Calculated properties

Formula & System & Functional & Remark & O-C bond length in the transition state (breaking bond) [Å] & Transition-state imaginary-mode wavenumber with immobile slab atoms, sign dropped [cm-1] & q$_{ads}$(TS), net Bader charge [e] & ΔZPE‡ (forward) [eV] \\
\hline
the reaction HCOOH* → CHOH* + O* on Rh(211) precovered with 1.7 (MeCp) per nm² & 1.78 nm² cell & rev-vdW-DF2 & the layer has a lower arrangement that the search missed & 2.04 & 326 & -0.61 & -0.04 \\